Simulation summary

| formula | space group | functional | result |
|---|---|---|---|
| AlGd3S6 | Cmc21 | HSE06, on the structure from r2SCAN | electronic permittivity 5.53 |
| ZnInGaSe4 | I-4 | r2SCANh | electronic permittivity 6.45; lowest optical vibration at Γ 74 cm⁻¹; highest vibration at Γ, with the longitudinal shift 272 cm⁻¹ |